First-principles data

Calculations on the bond-breaking step that turns adsorbed SiClCH2CHCH2 into adsorbed SiCH2CHCH2 plus chlorine adatom on Co/Si-terminated CoSi2(110) with RPBE//rev-vdW-DF2 (remark: not checked against measurements; the surface itself rearranges) yield a reaction energy with each species adsorbed separately of 0.19 eV.
With rev-vdW-DF2, we obtain for the step CH3OH* → CH3O* + H* on COD-precovered Ru(0001) (1.3 COD/nm²) (1.59 nm² cell, cod: 1,5-cyclooctadiene) (remark: not checked against measurements) a reaction energy with each species adsorbed separately of -0.70 eV.
With RPBE//rev-vdW-DF2, we obtain for the reaction of adsorbed cyclo[CH2CH2CHCHCH2CHCHCH] with adsorbed O to adsorbed cyclo[CH2CHCHCH2CHCHCHCH] and OH on Rh(100) (remark: not checked against measurements) a reaction energy with each species adsorbed separately of -0.57 eV.
With rev-vdW-DF2, we obtain for the bond-breaking step that turns adsorbed CH3C(C)CH3 into adsorbed CH3C(C)CH2 plus hydrogen adatom on Al/Ru-terminated RuAl(110) (remark: not checked against measurements) a reaction energy with each species adsorbed separately of -0.29 eV.